Formula; Space group; System; Theory; Remark; Result
initially bare monoclinic ZrO2(-111), after replacing 6.8 O per nm² by 2 Cl each; -; 1.33 nm² cell; r2SCAN+rVV10; a rebuilt layer, which a real surface needn't reach; "valence band edge of the slab, referenced to the vacuum level -7.99 eV; vacuum-aligned CBM energy of the slab -4.54 eV"
RuSi; Pm-3m; F migration by the interstitial mechanism, at the highest saddle for diffusion in three dimensions, F next to 1 Si and 2 Ru; r2SCAN; -; "nearest F–Si separation 1.71 Å; nearest F–Ru separation 2.03 Å; separation of the fluorine atom from the closest ideal F-neighboring silicon lattice site 1.35 Å; jump length of F 0.94 Å"
O2* cracking to 2 atomic O* on a TiN(100) slab with an N/Ti mixed termination; -; -; rev-vdW-DF2; not checked against measurements; reaction energy at infinite separation of the adsorbed species -3.04 eV
amorphous indium gallium zinc oxide with an atomic ratio of In:Ga:Zn = 2:1:1; -; "O atom (bonded to 2 Ga and 1 Zn; to 1 In, 2 Ga and 1 Zn without the defect; 2.75 Å from the defect) at an O vacancy holding one H (charge +1; as H on metal; the missing O was bonded to 2 Ga and 1 Zn; nearest metals Ga at 1.9 Å, Zn at 1.9 Å, Ga at 2.4 Å, Ga at 2.4 Å and Ga at 3.4 Å)"; HSE06 on r2SCAN geometries; "such values missed their lab check; a learned potential made the glass"; C_Q(¹⁷O) -3.47 MHz
alpha-aluminum oxide; R-3c, no. 167; diffusion of aluminum-site beryllium via aluminum vacancies, path: the lowest for long-range travel within one plane, charge -4; HSE06; "the pair may not be bound; a rival form or path lies close; not checked against measurements"; "ΔP_min, lowest principal value of the transition-state elastic dipole tensor less the orientational average of the ground-state one (P > 0 for expansion) -1.8 eV; intermediate principal component of the activation elastic dipole, saddle point minus orientation-averaged ground state (positive if it expands the crystal) 8.4 eV; highest principal value of the activation elastic dipole tensor (saddle point minus orientation-averaged ground state, positive for expansion) 19.7 eV"
Σ15 (5-12)[11-2] symmetric tilt grain boundary in rock-salt MgO; -; -; HSE06; from thin grains and few k-points, so it can be tenths of an eV off; "calculated band gap E_g 4.87 eV; highest occupied state energy referenced to the bulk valence-band maximum 0.10 eV; lowest empty level relative to the bulk CBM -1.57 eV"
Pca2_1 Hf0.5Zr0.5O2:(Gd,Sc) with 6.25% Gd and 6.25% Sc on the cation sublattice and 3.12% charge-compensating V_O on the O sublattice; -; relaxed lattice parameters and positions (zero stress), one Hf14Zr14Gd2Sc2O62 SQS, no configurational averaging; r2SCAN+rVV10; the polar phase is strongly distorted; "cell volume divided by the number of cation sites 33.82 Å3; mean polar off-site displacement of the anion sublattice from fluorite 0.186 Å"
intermediate in the aqueous cleavage of the Si-O bond of SiF3-OSi(OH)3 (a cluster model of SiO2) by water (helped by F⁻); -; "3 further explicit waters, etchant at 1 mol/L, associative path; at this point: adduct"; ωB97M-V/SMD//B3LYP-D4; -; "WBI of the Si–O bond to the leaving group 0.67; IAO net charge q(Si) of the central atom 2.00 e; IAO atomic charge on the departing O atom -1.03 e"
InGaZnO4 in the amorphous phase; -; "In atom (bonded to 5 O; to 6 O without the defect; 2.51 Å from the defect) at an O vacancy holding one H (charge +1; as H on metal; the missing O was bonded to 1 In and 3 Ga; nearest metals Ga at 2.0 Å, Ga at 2.3 Å, Ga at 2.4 Å, In at 2.5 Å and Ga at 3.7 Å)"; r2SCAN; "not checked against measurements; a learned potential made the glass; without the cell's charged background, about 0.2 eV higher per unit of positive charge; with the core hole its sign may differ"; "initial-state contribution to the In 1s binding energy shift from the average over In atoms in the defect-free film 0.15 eV; initial-state ΔBE(In 1s) vs. the same atom without the defect 0.21 eV"
gas-phase reaction between NbI5 and SiCl2 yielding the insertion product Nb(SiCl2I)I4; -; -; ωB97X-D3(BJ); -; "distance between the Nb and I atoms of the reacting bond in the first reactant 2.60 Å; MBO of the reacting Nb–I bond in reactant 1 1.27; net charge on the Nb atom in reactant 1 by Hirshfeld partitioning 0.46 e"
single Cu_Si defect 3.0 Å beneath the Si-terminated NiSi2(111) surface; -; -; RPBE on rescaled rev-vdW-DF2 geometries; the same calculation in rev-vdW-DF2 missed its lab check on pure metals; "reaction energy ΔE for host + Cu(s) → Cu-substituted host + Si(s) -0.09 eV; energy of the impurity at this site relative to the same kind of site 4.6 Å deep (negative means more stable here) 0.11 eV"
interstitial H at the coincidence interface of B20 CoSi(001) with TiN(001); -; area per solute 0.77 nm², supercell with 4:9 surface cells, rotation angle 0°, in-plane strains in TiN of -2.4% and -2.4%; RPBE; "the same calculation in r2SCAN missed its lab check; an idealized interface, with no sites tried inside the TiN; the interface was relaxed in a higher electronic state; the host has moments that may be an artifact"; Rice-Wang strengthening energy per solute atom (positive = strengthening, negative = embrittling), solute remaining on the CoSi surface -0.41 eV